| Compound | Symmetry | Theory | Remark | Highest-frequency Γ mode without LO–TO splitting [cm^-1] |
|---|---|---|---|---|
| rhombohedral InCu₂Ag₂ | R3̄m, rhombohedral | PET-OMat-S (machine-learned potential) | without LO-TO splitting | 220 |
| tetragonal Au₄TiMg | P4/mmm, tetragonal | DFT (PBEsol) | without LO-TO splitting | 252 |
| cubic InLaMgSr | F4̄3m, cubic | DFT (PBEsol) | without LO-TO splitting | 176 |
| tetragonal GaAg₂BaGe | P4/nmm, tetragonal | PET-OMAD-S (machine-learned potential) | without LO-TO splitting | 160 |
| orthorhombic CuAuBa₂ | Amm2, orthorhombic | PET-OMat-S (machine-learned potential) | without LO-TO splitting | 107 |
| BaAuSn | P63/mmc | DFT (PBEsol) | without LO-TO splitting | 158 |
| tetragonal PdCoSi | P4/nmm, tetragonal | DFT (PBEsol) | without LO-TO splitting | 424 |
| tetragonal AgNiPt₂ | P4/mmm, tetragonal | DFT (PBEsol) | without LO-TO splitting | 250 |
| Rb2CdZn2O4 | C2/m | MACE-MPA-0 (machine-learned potential) | without LO-TO splitting | 432 |
| trigonal Mg₂B | P3̄m1, trigonal | DFT (PBEsol) | without LO-TO splitting | 720 |
| monoclinic ZnCdMg₂S₄ | Cm, monoclinic | PET-OMAD-S (machine-learned potential) | without LO-TO splitting | 353 |
| trigonal Fe₅Si | P3̄m1, trigonal | MACE-MPA-0 (machine-learned potential) | without LO-TO splitting | 303 |
| orthorhombic Al₃Ga₂PAs₄ | Imm2, orthorhombic | PET-MAD-S 1.6 (machine-learned potential) | without LO-TO splitting | 423 |
| monoclinic ZrHf₄C₂N₃ | C2/m, monoclinic | PET-OMAD-S (machine-learned potential) | without LO-TO splitting | 640 |
| monoclinic Ga₅P₄Sb | Cm, monoclinic | DFT (PBEsol) | without LO-TO splitting | 372 |
| trigonal NaKPH | P3m1, trigonal | DFT (PBEsol) | without LO-TO splitting | 2106 |
| Ti5GeSb2 | I4/mcm | DFT (PBEsol) | without LO-TO splitting | 331 |
| CaIr2In7 | I4/mmm | DFT (PBEsol) | without LO-TO splitting | 210 |
| tetragonal CuPdAsO | P4/nmm, tetragonal | MACE-MPA-0 (machine-learned potential) | without LO-TO splitting | 449 |
| tetragonal AlZnSc₂ | P4/mmm, tetragonal | PET-MAD-S 1.6 (machine-learned potential) | without LO-TO splitting | 283 |
| trigonal Y₂Mg₄Ca₃ | P3̄m1, trigonal | DFT (PBEsol) | without LO-TO splitting | 217 |
| rhombohedral Ge₃Te₄ | R3̄m, rhombohedral | DFT-LDA | without LO-TO splitting | 202 |
| TlGeF2Br | P21/m | rVV10 | without LO-TO splitting | 486 |
| In4AlN2As3 | R3m | PET-OMat-S (machine-learned potential) | without LO-TO splitting | 667 |